First-principles data

crystal & system & functional & average anion displacement during polarization switching, measured against the cations [Å] & path-averaged dynamical charge of the anion [e] \\
\hline
La/Nb co-substituted Pca2₁ ZrO$_{2}$ (La on 6.25% of cation sites, Nb on 6.25% of cation sites) & (001) thin film, in-plane biaxial strain -2%, one Zr$_{28}$La$_{2}$Nb$_{2}$O$_{64}$ quasirandom supercell, homogeneous ferroelectric switching along the polar/spacer layer-exchange path & r2SCAN+rVV10 & 0.593 & -2.05 \\